First-principles data

Calculations on Hf2Cu2Sn in Cmmm, orthorhombic with r²SCAN yield an electrons per atom (filled shells, Hf 5d) of 3.2, a band centre from the Fermi level (filled shells, Hf 5d) of -2.32 eV, an electrons per atom (filled shells, Cu 3d) of 9.6, a band centre from the Fermi level (filled shells, Cu 3d) of -3.72 eV, an electrons per atom (filled shells, Sn 5s) of 1.3 and a band centre from the Fermi level (filled shells, Sn 5s) of -8.19 eV.
With r²SCAN, we obtain for BaCrS3 in P6_3/mmc, hexagonal an electrons per atom (filled shells, Ba 5p) of 6.0, a band centre from the Fermi level (filled shells, Ba 5p) of -12.51 eV, an electrons per atom (filled shells, Cr 3d) of 4.8, a band centre from the Fermi level (filled shells, Cr 3d) of -2.45 eV, an electrons per atom (filled shells, S 3p) of 4.8 and a band centre from the Fermi level (filled shells, S 3p) of -2.40 eV.